Simulation summary

rhombohedral Mo2NbV2 [R-3m] by r2SCAN meta-GGA => colour CIELAB (L*) 82, colour CIELAB (a*) 0.00, colour CIELAB (b*) 4, colour CIELAB (C*) 4
monoclinic AsSbSe2Sn4 [P2/m] by r²SCAN+rVV10 => colour CIELAB (L*) 86, colour CIELAB (a*) 3, colour CIELAB (b*) 1, colour CIELAB (C*) 3
tetragonal Ni8Zn [I4/mmm] by r2SCAN meta-GGA => colour CIELAB (L*) 85, colour CIELAB (a*) -1, colour CIELAB (b*) 3, colour CIELAB (C*) 3
hexagonal BaCa2Zn6 [P6/mmm] by r2SCAN meta-GGA => colour CIELAB (L*) 87, colour CIELAB (a*) 1, colour CIELAB (b*) 6, colour CIELAB (C*) 6